DFT results

According to harmonic transition-state theory on rev-vdW-DF2, CH3CH2CH2(a) → CH3CHCH2(a) + H(a) on the Ru(10-11) facet (remark: this method missed its lab check on barriers) has a log10 of the forward rate constant in s⁻¹ at 200 °C of 11.9, a log10 of the forward rate constant in s⁻¹ at 300 °C of 12.1, a log10 of the forward rate constant in s⁻¹ at 400 °C of 12.2 and a base-10 logarithm of the per-site reverse rate constant in s⁻¹ at 300 °C and unit coverages of 7.0.
According to harmonic transition-state theory on RPBE//rev-vdW-DF2, the reaction HCOOH* → HCO* + OH* on Mo(110) precovered with 5.3 Br per nm² (1.12 nm² cell) (remark: the layer rearranges into a higher form than its reference, and a lower one may exist; the reactant is unbound in this method, so this means little) has a log10 of the forward rate constant in s⁻¹ at 200 °C of 10.4, a log10 of the forward rate constant in s⁻¹ at 300 °C of 10.9 and a log10 of the forward rate constant in s⁻¹ at 400 °C of 11.2.
According to harmonic transition-state theory on r2SCAN+rVV10//rev-vdW-DF2, the reaction hfac* → CHC(CF3)O* + CF3CO* on Rh(211) (hfac: hexafluoroacetylacetonate) (remark: the same calculation in rev-vdW-DF2 missed its lab check on barriers; the slab's lower magnetic state isn't used) has a log10 of the forward rate constant in s⁻¹ at 200 °C of 4.2, a log10 of the forward rate constant in s⁻¹ at 300 °C of 5.9, a log10 of the forward rate constant in s⁻¹ at 400 °C of 7.1 and a base-10 logarithm of the per-site reverse rate constant in s⁻¹ at 300 °C and unit coverages of 4.7.